- CH₂CO(ads) → CHCO(ads) + H(ads) on the Cu(111) surface: r2SCAN+rVV10//rev-vdW-DF2 (remark: not checked against measurements) reaction energy (each species adsorbed separately) -0.32 eV
- amorphous InGaZnO_x (In/Ga/Zn molar ratio 1/3/6), Ga atom (bonded to 4 O; 3.45 Å from the defect) at interstitial H (charge +1; as a hydroxyl; nearest metals Zn at 2.3 Å, Zn at 2.4 Å, Zn at 2.8 Å, Zn at 2.9 Å and In at 2.9 Å): DFT (r2SCAN) (remark: not checked against measurements; a learned potential made the glass; without the cell's charged background, about 0.2 eV higher per unit of positive charge; with the core hole its sign may differ) initial-state Ga 1s binding-energy shift (relative to its element's mean in the defect-free film) 0.24 eV, initial-state Ga 1s binding-energy shift (relative to the same atom without the defect) 0.05 eV
- gaseous SnCl2I, name: dichloroiodotin: binary-encounter-Bethe (BEB) theory on G0W0 levels//ωB97X-D3(BJ) (remark: not checked against measurements) total electron-impact ionization cross section at 70 eV 16.1 Å², total electron-impact ionization cross section at 100 eV 14.9 Å², total electron-impact ionization cross section at 200 eV 11.0 Å², total electron-impact ionization cross section at 500 eV 6.07 Å², total electron-impact ionization cross section at 1000 eV 3.59 Å²
- amorphous In-Ga-O with In:Ga = 1:1, O atom (of a hydroxyl; neighbours In at 2.18 Å (which has 4 O), In at 2.24 Å (6 O), Ga at 2.24 Å (5 O); H at 0.976 Å; 0.98 Å from the defect) at interstitial H (charge -1; as a hydroxyl; nearest metals In at 2.4 Å, Ga at 2.6 Å, In at 2.8 Å, Ga at 3.1 Å and Ga at 3.3 Å): DFT (r2SCAN) (remark: such values missed their lab check; a learned potential made the glass; metals trap two of the electrons, and in HSE06 such forms are almost never as stable as charge +1) quadrupole coupling C_Q of ¹⁷O -5.65 MHz, field-gradient asymmetry η 0.54